First-principles data

| Compound | Case | Theory | Remark | Result |
|---|---|---|---|---|
| Ag self-diffusion in bulk fcc Ag | - | r²SCAN | this method missed its lab check | activation enthalpy of diffusion, including any defect formation enthalpy 1.45 eV |
| GB diffusion of Zn in the Σ5 (210)[001] symmetric tilt GB of fcc Cu | - | PBEsol | the same calculation in r2SCAN missed its lab check; may depend on the cell's width | activation energy for diffusion along [001] (including any defect formation energy) 0.83 eV; activation energy difference relative to bulk diffusion, along the easiest direction -1.18 eV; activation energy in the easiest direction minus the bulk value, plus the segregation energy -1.35 eV |
| Mn diffusion along the coincidence interface of Cu(111) with β-Si3N4(0001) | matched at 9:1 surface cells, rotated by 0°, Si3N4 strained by -0.3% and -0.3% | RPBE | the same calculation in r2SCAN missed its lab check; an idealized interface | activation energy for diffusion along [-101] (including any defect formation energy) 1.57 eV; activation energy for diffusion along [1-21] (including any defect formation energy) 1.57 eV; activation energy difference relative to bulk diffusion, along the easiest direction -0.08 eV; activation energy in the easiest direction minus the bulk value, plus the segregation energy -0.45 eV |
| Ru bulk self-diffusion | - | RPBE | the same calculation in r2SCAN missed its lab check | activation enthalpy of diffusion, including any defect formation enthalpy 4.91 eV |
| Mo self-diffusion along the Σ9 (221)[1-10] symmetric tilt grain boundary in bcc Mo | - | RPBE | the same calculation in r2SCAN missed its lab check | activation energy for diffusion along [1-10] (including any defect formation energy) 0.49 eV; activation energy for diffusion along [11-4] (including any defect formation energy) 1.96 eV; activation energy difference relative to bulk diffusion, along the easiest direction -3.46 eV |
| C diffusion along the Σ5 (001) twist grain boundary in fcc Rh | - | PBEsol | the same calculation in r2SCAN missed its lab check | activation energy for diffusion along [310] (including any defect formation energy) 1.41 eV |
| O hopping along the Cu/TiN coincidence interface (Cu(111) ∥ TiN(111), N-terminated) | 4:3 supercell match, relative rotation 30°, with the strain (-2.4% and -2.4%) applied to TiN | RPBE | the same calculation in r2SCAN missed its lab check; an idealized interface | activation energy for diffusion along [-101] (including any defect formation energy) 0.69 eV; activation energy for diffusion along [1-21] (including any defect formation energy) 0.69 eV; activation energy difference relative to bulk diffusion, along the easiest direction 0.23 eV; activation energy in the easiest direction minus the bulk value, plus the segregation energy -0.24 eV |
| grain boundary diffusion of Cu along the Σ3(111)[1-10] symmetric tilt boundary of fcc Al | - | r²SCAN | this method missed its lab check | activation energy for diffusion along [1-10] (including any defect formation energy) 1.26 eV; activation energy for diffusion along [11-2] (including any defect formation energy) 1.26 eV; activation energy difference relative to bulk diffusion, along the easiest direction -0.12 eV; activation energy in the easiest direction minus the bulk value, plus the segregation energy -0.11 eV |
| Ir self-diffusion along the coincidence interface of Ir(111) with TiN(001) | matched at 16:11 surface cells, rotated by 4.3°, TiN strained by 3.6% and 0.3% | r²SCAN | this method missed its lab check; an idealized interface | activation energy for diffusion along [-101] (including any defect formation energy) 2.83 eV; activation energy for diffusion along [1-21] (including any defect formation energy) 2.83 eV; activation energy difference relative to bulk diffusion, along the easiest direction -1.50 eV |
| self-diffusion along the Σ9 (221) symmetric [1-10] tilt boundary of an fcc Au bicrystal | - | PBEsol | the same calculation in r2SCAN missed its lab check | activation energy for diffusion along [1-10] (including any defect formation energy) 0.85 eV; activation energy for diffusion along [11-4] (including any defect formation energy) 0.91 eV; activation energy difference relative to bulk diffusion, along the easiest direction -0.43 eV |
| Ir self-diffusion along the coincidence interface of Ir(111) with two sheets of graphene | matched at 13:16 surface cells, rotated by 13.9°, graphene strained by -0.5% and -0.5% | rev-vdW-DF2 | the same calculation in r2SCAN missed its lab check; an idealized interface | activation energy for diffusion along [-101] (including any defect formation energy) 1.84 eV; activation energy for diffusion along [1-21] (including any defect formation energy) 1.84 eV; activation energy difference relative to bulk diffusion, along the easiest direction -2.55 eV |
| Cu self-diffusion along the coincidence interface of Cu(111) with Ti(0001) | 4:3 lattice match, 30° rotation, strains of -0.6% and -0.6% in Ti | r²SCAN | this method missed its lab check; an idealized interface; metastable, as the host can rebuild around the defect | activation energy for diffusion along [-101] (including any defect formation energy) 1.39 eV; activation energy for diffusion along [1-21] (including any defect formation energy) 1.39 eV |
| O diffusion along the coincidence interface of Mo(110) with Ti-terminated TiN(111) | 14:13 supercell match, relative rotation 0.8°, with the strain (0.2% and -2.7%) applied to TiN | r²SCAN | this method missed its lab check; an idealized interface | activation energy for diffusion along [-111] (including any defect formation energy) 1.74 eV; activation energy for diffusion along [1-12] (including any defect formation energy) 1.74 eV |
| B diffusion along the Σ5 (310)[001] symmetric tilt grain boundary in bcc W | - | PBEsol | the same calculation in r2SCAN missed its lab check | activation energy for diffusion along [001] (including any defect formation energy) 2.80 eV; activation energy for diffusion along [1-30] (including any defect formation energy) 2.80 eV; activation energy difference relative to bulk diffusion, along the easiest direction 1.20 eV; activation energy in the easiest direction minus the bulk value, plus the segregation energy -3.05 eV |
| Rh self-diffusion along the coincidence interface of Rh(111) with Al-terminated α-Al2O3(0001) | matched at 3:1 surface cells, rotated by 30°, Al2O3 strained by -2.2% and -2.2% | PBEsol | the same calculation in r2SCAN missed its lab check; an idealized interface; the cell's two interfaces act on each other across the thin layer | activation energy for diffusion along [-101] (including any defect formation energy) 2.78 eV; activation energy for diffusion along [1-21] (including any defect formation energy) 2.78 eV; activation energy difference relative to bulk diffusion, along the easiest direction -1.29 eV |
| Rh self-diffusion along the coherent interface of Rh(111) with Ru(0001) | 1:1 lattice match, 0° rotation, strains of -0.6% and -0.6% in Ru | RPBE | the same calculation in r2SCAN missed its lab check; an idealized interface | activation energy for diffusion along [-101] (including any defect formation energy) 3.38 eV; activation energy for diffusion along [1-21] (including any defect formation energy) 3.38 eV; activation energy difference relative to bulk diffusion, along the easiest direction -0.06 eV |